DFT results

r2SCAN gives orthorhombic Hf₂NiN (Cmcm, orthorhombic) an unscreened Drude plasma frequency ħω_p of 3.98 eV, a lowest unscreened intraband plasma energy over electric-field directions of 3.51 eV, a lowest volume plasmon energy Ep of 16.36 eV, a solar absorptivity of the opaque material of 47 %, a luminous transmittance of a 10 nm thick film of 31 % and a spectral width of the indefinite-permittivity range of 0.00 eV. r2SCAN gives monoclinic RbTl₂TaF₈ (P2/m, monoclinic) an electron density-of-states effective mass of 1.3 mₑ, an electron effective density of states (Nc) at room temperature of 3.7e+19 cm⁻³, a spacing of the two lowest CBs of 0.16 eV, a hole effective mass mp* of 2.6 mₑ, a density of states effective mass of holes of 3.7 mₑ and a valence-band effective DOS at room temperature of 1.8e+20 cm⁻³.